First-principles data

Formula; Space group; Method; Result
trigonal Al2ZnP2S; P3m1; a search for surface states (r²SCAN); "calculated reach of empty surface states into the gap 0.38 eV; calculated reach of filled surface states into the gap 0.00 eV; calculated part of the gap that surface states fill 0.38 eV"
tetragonal Ca3SiO5; P4/ncc; DFT-r2SCAN; "binding energy of a hydrogen-like donor 66.02 meV; orbital radius of a hydrogen-like donor 8.5 Å; static permittivity that screens a point charge 13.1"
tetragonal Au2Co3Ta4; I4/mmm; DFT-r2SCAN; "shear modulus 65 GPa; Young's modulus 176 GPa"
triclinic SnHf3B8O20; P1; DFT-r2SCAN; "shear modulus 137 GPa; Young's modulus 344 GPa"